Simulation summary

| crystal | symmetry | case | theory | result | observed |
|---|---|---|---|---|---|
| Rb$_2$Be$_2$Si$_2$O$_7$ | Pnn2 | - | DFT-r2SCAN | ρ$_{calc}$ 3.11 g/cm^3; signed distance to the hull of all other phases (positive above) -1 meV per atom; E$_{coh}$ per atom 5.76 eV atom⁻¹ | density 3.2 g/cm³ (single crystal) |
| LiCuIn2Te4 | I-4 | - | r2SCAN+rVV10 | shallow-donor binding energy in the hydrogenic effective-mass approximation 14.4 meV; donor Bohr radius 45.0 Å; static relative permittivity ε$_r$ screening a point charge 11.1 | - |
| LiAgO | I4/mmm | - | DFT-HSE06 | calculated bandgap 2.40 eV | - |
| Cd$_4$BeSe$_5$ | I-4 | - | DFT (LDA) | compression modulus 62 GPa | - |
| RbSn3As3 | Pnma | - | DFT-HSE06 | magnetization M 0.00 μ_B/atom | - |
| Mg3NiO4 | Pm-3m | ion: O, by: vacancy, directions: 1 | a learned potential (on structures that it relaxed and DFT didn't) | E$_m$(V_O) along the lowest-barrier path (MLIP) 2.29 eV | - |
| CsNa$_6$Au$_2$ | R-3m | - | r2SCAN+rVV10 | compression modulus 12 GPa | - |
| calcium orthogermanate(100) | Pnma | atoms: as cut | band alignment in G0W0 (on r2SCAN's bands) | G0W0 ionization potential 5.61 eV; EA (G0W0) -0.93 eV | - |